Q: What does r2SCAN+rVV10 give for a polar Pca2_1 Hf₀.₅Zr₀.₅O₂(001) slab between the N faces of two TiN(111) electrodes shorted together (10 cation planes thick, ordered alloy, rock-salt TiN strained to fit the film, abrupt single-domain model, polarization counted from cubic fluorite, at the interface that the polarization points toward) (remark: not checked against measurements; an electrode reconstructed; the film reconstructed here)?
A: The areal density of Hf(film)–Ti(electrode) contacts is 11.4 per nm², the shortest Hf(film)–Ti(electrode) distance is 3.24 Å and the average Hf–Ti contact length (Hf in the film, Ti in the electrode) is 3.55 Å.